{"compound": "wurtzite AlN", "system": "pair made of Si at the Al position and a missing Al atom (Si_Al–v_Al), q = +1, point group C1", "method": "HSE06 at r2SCAN's lattice", "remark": "the ground state's spin is unsure", "bond length Si-N (the shortest at the defect) [Å]": 1.703}
{"compound": "Si3N4(0001) (β phase, NH2: 6.0 nm⁻², NH: 6.0 nm⁻²)", "system": "Si atom (in Cl4H3N2Si2; bonded to N, Cl and Si, and to N of the surface) of the adsorbed product of the step N-Si(SiCl3)Cl2* + N2H4 → N-Si(SiCl3)Cl(NHNH2)* + HCl (earlier: Si2Cl6 binds at N-H and loses Cl as HCl; SiCl3 = trichlorosilyl), θ = 0.67 nm⁻²", "method": "r2SCAN+rVV10", "remark": "the product may have lower forms", "bond length Si-N [Å]": 1.71, "bond length Si-Cl [Å]": 2.08, "bond length Si-Si [Å]": 2.35, "bond length Si-N (to the surface) [Å]": 1.67, "height above the adsorbate-free surface's top heavy atom [Å]": 1.6}